Computed values

| Formula | System | Functional | Remark | Spin–orbit coupling (SOC) correction to the optical mass for rigid-band filling of the pure host to the same electron density [%] |
|---|---|---|---|---|
| Ge-doped ZnO (P63mc, 2.08% of Zn sites substituted, 8.8×10²⁰ cm⁻³) | periodic array of neutral dopants, at the undoped r2SCAN lattice, site symmetry 3m | r²SCAN | the same calculation in HSE06 missed its lab check | 0.0 |